{"formula": "HfWC", "sg": "P3m1", "xc": "DFT-LDA", "resistivity–mean free path product in the basal plane [10⁻¹⁶ Ω m²]": 50.64, "ρ × λ parallel to the c axis [10⁻¹⁶ Ω m²]": 44.41}